compound & symmetry & method & result \\
\hline
CsPb(HF$_{2}$)$_{3}$ & R$\bar{3}$ & r²SCAN shifted to the HSE06 gap+SOC & RI (long-wavelength limit) 1.53; electronic dielectric constant 2.33; refractive index n (λ = 589 nm) 1.54; birefringence in the long-wavelength limit 0.008; birefringence at 589 nm 0.009; Abbe number 44 \\
CsRb2Np3O12 & R-3m & r²SCAN shifted to the HSE06 gap & RI (long-wavelength limit) 2.03; electronic dielectric constant 4.13; refractive index n (λ = 589 nm) 2.14; birefringence in the long-wavelength limit 0.120; birefringence at 589 nm 0.215; Abbe number 11 \\
Li2Cr3NbO8 & P63mc & r²SCAN+U shifted to the HSE06 gap & RI (long-wavelength limit) 2.13; electronic dielectric constant 4.53; refractive index n (λ = 589 nm) 2.19; birefringence in the long-wavelength limit 0.019; birefringence at 589 nm 0.019; Abbe number 23 \\
NaLiReCl$_{6}$ & P$\bar{3}$1c & r²SCAN shifted to the HSE06 gap & RI (long-wavelength limit) 1.86; electronic dielectric constant 3.45; refractive index n (λ = 589 nm) 1.91; birefringence in the long-wavelength limit 0.014; birefringence at 589 nm 0.018; Abbe number 19 \\
C38H38O2 & P-1 & r²SCAN+rVV10 shifted to the HSE06 gap & RI (long-wavelength limit) 1.94; electronic dielectric constant 3.77; refractive index n (λ = 589 nm) 2.05; birefringence in the long-wavelength limit 0.466; birefringence at 589 nm 0.644; direct absorption onset at α = 1 μm⁻¹ 1.98 eV \\
Cs$_{2}$Sn$_{2}$O$_{3}$ & I2$_{1}$3 & r²SCAN+rVV10 shifted to the HSE06 gap & RI (long-wavelength limit) 2.07; electronic dielectric constant 4.29; refractive index n (λ = 589 nm) 2.30; direct absorption onset at α = 1 μm⁻¹ 2.17 eV; computed absorption onset energy minus bandgap 0.03 eV; direct absorption onset at α = 10 μm⁻¹ 3.19 eV \\
CsAu2SbSe4 & I222 & r²SCAN+rVV10 shifted to the HSE06 gap & RI (long-wavelength limit) 2.56; electronic dielectric constant 6.54; refractive index n (λ = 589 nm) 3.11; birefringence in the long-wavelength limit 0.277; birefringence at 589 nm 0.319; direct absorption onset at α = 1 μm⁻¹ 2.11 eV \\
SrTeS2 & C2/c & r²SCAN+rVV10 shifted to the HSE06 gap & RI (long-wavelength limit) 2.72; electronic dielectric constant 7.40; refractive index n (λ = 589 nm) 2.96; birefringence in the long-wavelength limit 0.931; birefringence at 589 nm 1.202; direct absorption onset at α = 1 μm⁻¹ 1.61 eV \\
PdC$_{10}$N$_{2}$H$_{8}$Br$_{2}$Cl$_{2}$ & P$\bar{1}$ & r²SCAN+rVV10 shifted to the HSE06 gap & RI (long-wavelength limit) 1.83; electronic dielectric constant 3.36; refractive index n (λ = 589 nm) 1.88; birefringence in the long-wavelength limit 0.369; birefringence at 589 nm 0.404; Abbe number 24 \\
CsCO$_{2}$N$_{5}$ & C2/c & r²SCAN shifted to the HSE06 gap & RI (long-wavelength limit) 1.71; electronic dielectric constant 2.91; refractive index n (λ = 589 nm) 1.75; birefringence in the long-wavelength limit 0.197; birefringence at 589 nm 0.204; Abbe number 23 \\
CdSnSbP & Cc & r²SCAN+rVV10 shifted to the HSE06 gap & RI (long-wavelength limit) 3.64; electronic dielectric constant 13.2; refractive index n (λ = 589 nm) 4.15; birefringence in the long-wavelength limit 0.212; birefringence at 589 nm 0.981; direct absorption onset at α = 1 μm⁻¹ 0.79 eV \\
CsPbVO4 & P21/m & r²SCAN shifted to the HSE06 gap & RI (long-wavelength limit) 1.90; electronic dielectric constant 3.59; refractive index n (λ = 589 nm) 1.94; birefringence in the long-wavelength limit 0.064; birefringence at 589 nm 0.076; Abbe number 27 \\
Cs$_{2}$(O$_{2}$)Cl & C2/m & r²SCAN+rVV10 shifted to the HSE06 gap & RI (long-wavelength limit) 1.63; electronic dielectric constant 2.67; refractive index n (λ = 589 nm) 1.65; birefringence in the long-wavelength limit 0.086; birefringence at 589 nm 0.090; direct absorption onset at α = 1 μm⁻¹ 2.71 eV \\
BaPt(SO$_{4}$)$_{2}$ & C2/m & r²SCAN shifted to the HSE06 gap & RI (long-wavelength limit) 1.68; electronic dielectric constant 2.81; refractive index n (λ = 589 nm) 1.69; birefringence in the long-wavelength limit 0.090; birefringence at 589 nm 0.098; Abbe number 53 \\
TlMgMnCl$_{5}$ & C2/c & r²SCAN+U+rVV10 shifted to the HSE06 gap & RI (long-wavelength limit) 1.81; electronic dielectric constant 3.26; refractive index n (λ = 589 nm) 1.84; birefringence in the long-wavelength limit 0.040; birefringence at 589 nm 0.044; Abbe number 34 \\
C$_{4}$H$_{13}$N$_{3}$NiO$_{6}$V$_{2}$ & P$\bar{1}$ & r²SCAN+rVV10 shifted to the HSE06 gap & RI (long-wavelength limit) 1.82; electronic dielectric constant 3.31; refractive index n (λ = 589 nm) 1.88; birefringence in the long-wavelength limit 0.053; birefringence at 589 nm 0.070; Abbe number 16 \\
Mg$_{14}$CrVO$_{16}$ & Pmmm & r²SCAN+U shifted to the HSE06 gap & RI (long-wavelength limit) 1.74; electronic dielectric constant 3.04; refractive index n (λ = 589 nm) 1.77; birefringence in the long-wavelength limit 0.029; birefringence at 589 nm 0.038; direct absorption onset at α = 1 μm⁻¹ 2.81 eV \\
Ca$_{5}$VN$_{5}$ & Pbcm & r²SCAN shifted to the HSE06 gap & RI (long-wavelength limit) 2.39; electronic dielectric constant 5.71; refractive index n (λ = 589 nm) 2.57; birefringence in the long-wavelength limit 0.040; birefringence at 589 nm 0.042; Abbe number 9.3 \\
ordered CaSn$_{0.75}$Ge$_{0.25}$N$_{2}$ & R$\bar{3}$m & r²SCAN shifted to the HSE06 gap & RI (long-wavelength limit) 2.50; electronic dielectric constant 6.26; refractive index n (λ = 589 nm) 2.62; birefringence in the long-wavelength limit 0.109; birefringence at 589 nm 0.107; direct absorption onset at α = 1 μm⁻¹ 2.70 eV \\
AcMnAsO$_{6}$ & P312 & r²SCAN+U shifted to the HSE06 gap & RI (long-wavelength limit) 2.05; electronic dielectric constant 4.19; refractive index n (λ = 589 nm) 2.11; birefringence in the long-wavelength limit 0.077; birefringence at 589 nm 0.094; Abbe number 24 \\
Cs$_{2}$Bi$_{2}$ZnS$_{5}$ & Pnma & r²SCAN+rVV10 shifted to the HSE06 gap & RI (long-wavelength limit) 2.57; electronic dielectric constant 6.63; refractive index n (λ = 589 nm) 2.83; birefringence in the long-wavelength limit 0.225; birefringence at 589 nm 0.389; direct absorption onset at α = 1 μm⁻¹ 2.51 eV \\
RbCuScCl6 & C2 & r²SCAN+rVV10 shifted to the HSE06 gap & RI (long-wavelength limit) 1.71; electronic dielectric constant 2.93; refractive index n (λ = 589 nm) 1.75; birefringence in the long-wavelength limit 0.105; birefringence at 589 nm 0.128; Abbe number 23 \\
FrB3H8 & Cmcm & r²SCAN+rVV10 shifted to the HSE06 gap & RI (long-wavelength limit) 1.65; electronic dielectric constant 2.72; refractive index n (λ = 589 nm) 1.67; birefringence in the long-wavelength limit 0.065; birefringence at 589 nm 0.070; Abbe number 50 \\
C$_{13}$H$_{14}$O$_{3}$S$_{2}$ & P2$_{1}$ & r²SCAN+rVV10 shifted to the HSE06 gap & RI (long-wavelength limit) 1.74; electronic dielectric constant 3.03; refractive index n (λ = 589 nm) 1.78; birefringence in the long-wavelength limit 0.240; birefringence at 589 nm 0.270; Abbe number 27 \\